## amorphous Si62N38 (at.%, ρ = 2.305 g/cm³)
r²SCAN+rVV10 results
remark: a learned potential made the glass
Young's modulus: 141 GPa
mean coordination: 3.56
mean bond length: 1.991 Å
formation energy: -0.531 eV/atom
pressure: -5.1 GPa

## amorphous Ge22Sb36Se11S31
r²SCAN+rVV10 results
remark: a learned potential made the glass
density: 4.637 g/cm³
Young's modulus: 26.0 GPa
mean coordination: 2.84
mean bond length: 2.546 Å
formation energy: -0.0921 eV/atom

## amorphous Ge18Te32Se50
r2SCAN results
remark: a learned potential made the glass
static dielectric constant: 12.7

## amorphous Ge32Si14Sb14S40
r²SCAN+D3 results
remark: a learned potential made the glass
formation energy: -0.196 eV/atom

## amorphous (SiO2)0.75(B2O3)0.188(P2O5)0.063
r²SCAN+rVV10 results
remark: a learned potential made the glass
density: 2.194 g/cm³
Young's modulus: 46.6 GPa
mean coordination of the cations: 3.72
mean bond length: 1.549 Å
formation energy: -2.77 eV/atom

## amorphous Sn15Ag10Sb25Se50
r²SCAN with HSE06's shift results
remark: a learned potential made the glass; this method failed a lab check: Tauc gap, between like materials
calculated Tauc gap: 0.897 eV

## amorphous (HfO2)0.5(TiO2)0.3(ZrO2)0.2
r²SCAN+rVV10 results
remark: a learned potential made the glass
density: 7.021 g/cm³
Young's modulus: 133 GPa
mean coordination of the cations: 6.17
mean bond length: 2.068 Å
formation energy: -3.58 eV/atom

## amorphous Ge33Se47Te20
r2SCAN results
remark: a learned potential made the glass
static dielectric constant: 11.8

## amorphous Si76B24 oxynitride with 5% N
r²SCAN with HSE06's shift results
remark: a learned potential made the glass
calculated Tauc gap: 7.15 eV
refractive index at 633 nm: 1.500

## amorphous Ag5Te13Se82
r²SCAN with HSE06's shift results
remark: a learned potential made the glass; this method failed a lab check: Tauc gap, between like materials
calculated Tauc gap: 1.05 eV

## amorphous Si52K30Na10B8 oxide
r2SCAN results
remark: a learned potential made the glass
static dielectric constant: 5.90

## amorphous P5Se35S60
r2SCAN results
remark: a learned potential made the glass
static dielectric constant: 5.74

## amorphous Si₀.₅₉La₀.₂₁Ti₀.₁₅Zr₀.₀₅O₁.₈₉₅
r2SCAN results
remark: a learned potential made the glass
static dielectric constant: 12.2

## amorphous Ge20P10Te30Se40 (at.%)
r²SCAN+rVV10 results
remark: a learned potential made the glass
density: 4.573 g/cm³
Young's modulus: 17.3 GPa
mean coordination: 2.53
mean bond length: 2.471 Å
formation energy: -0.0469 eV/atom

## amorphous As12Sb55Se16S17
r²SCAN+rVV10 results
remark: a learned potential made the glass
density: 5.313 g/cm³
Young's modulus: 26.7 GPa
mean coordination: 2.75
mean bond length: 2.689 Å
formation energy: -0.0333 eV/atom

## amorphous Ge24Sb36S40
r²SCAN with HSE06's shift results
remark: a learned potential made the glass
refractive index at 1550 nm: 3.884

## amorphous Si80Zr9B6Ca5 oxynitride with 75% N
r²SCAN with HSE06's shift results
remark: a learned potential made the glass
calculated Tauc gap: 3.60 eV
refractive index at 633 nm: 1.972

## amorphous Fe54Co20B9P17
r2SCAN results
remark: a learned potential made the glass
density: 7.241 g/cm³
mean coordination: 11.8
mean bond length: 2.484 Å
formation energy: -0.107 eV/atom

## amorphous SiO1.063N0.624
r²SCAN+rVV10 results
remark: a learned potential made the glass
density: 2.624 g/cm³
Young's modulus: 131 GPa
mean coordination of the cations: 3.99
mean bond length: 1.677 Å
formation energy: -2.12 eV/atom

## amorphous Zn60Ga20W20 oxide
r2SCAN results
remark: a learned potential made the glass
static dielectric constant: 15.1

## amorphous (SrO)0.585(Al2O3)0.17(SiO2)0.246
r2SCAN results
remark: a learned potential made the glass
formation energy: -3.181 eV/atom

## amorphous Ge30P10Te18Se42
r²SCAN with HSE06's shift results
remark: a learned potential made the glass
refractive index at 1550 nm: 3.229

## amorphous (ZrO2)0.693(Bi2O3)0.307
r²SCAN+rVV10 results
remark: a learned potential made the glass
density: 6.920 g/cm³
Young's modulus: 76.5 GPa
mean coordination of the cations: 5.75
mean bond length: 2.198 Å
formation energy: -2.63 eV/atom

## amorphous Si0.48B0.27Mg0.25O1.175N0.294
r2SCAN results
remark: a learned potential made the glass
static dielectric constant: 5.70

## amorphous Ge36Se37S27
r²SCAN+rVV10 results
remark: a learned potential made the glass
density: 3.680 g/cm³
Young's modulus: 16.6 GPa
mean coordination: 2.70
mean bond length: 2.325 Å
formation energy: -0.230 eV/atom

## amorphous Ga27Ge18Se55
r²SCAN+rVV10 results
remark: a learned potential made the glass
density: 4.790 g/cm³
Young's modulus: 33.7 GPa
mean coordination: 3.15
mean bond length: 2.485 Å
formation energy: -0.422 eV/atom

## amorphous Ge7Te43Se50
r²SCAN with HSE06's shift results
remark: a learned potential made the glass
refractive index at 1550 nm: 3.766

## amorphous (Ta2O5)0.333(TiO2)0.4(TeO2)0.267
r²SCAN+rVV10 results
remark: a learned potential made the glass
density: 6.162 g/cm³
Young's modulus: 81.2 GPa
mean coordination of the cations: 5.22
mean bond length: 1.942 Å
formation energy: -2.73 eV/atom

## amorphous Si0.82B0.12Al0.06O1.273N0.424
r²SCAN+rVV10 results
remark: a learned potential made the glass
density: 2.466 g/cm³
Young's modulus: 100 GPa
mean coordination of the cations: 3.86
mean bond length: 1.643 Å
formation energy: -2.36 eV/atom

## amorphous Sn11Te44Se45
r²SCAN+rVV10 results
remark: a learned potential made the glass
density: 5.165 g/cm³
Young's modulus: 17.2 GPa
mean coordination: 2.37
mean bond length: 2.641 Å
formation energy: -0.0168 eV/atom

## amorphous SiAlBOxNy (Si:Al:B = 70:18:12, O:N = 79:21)
r²SCAN with HSE06's shift results
remark: a learned potential made the glass
calculated Tauc gap: 5.94 eV
refractive index at 633 nm: 1.595

## amorphous (PbO)0.667(Ta2O5)0.333
r²SCAN+rVV10 results
remark: a learned potential made the glass
density: 7.982 g/cm³
Young's modulus: 43.9 GPa
mean coordination of the cations: 5.49
mean bond length: 2.223 Å
formation energy: -2.42 eV/atom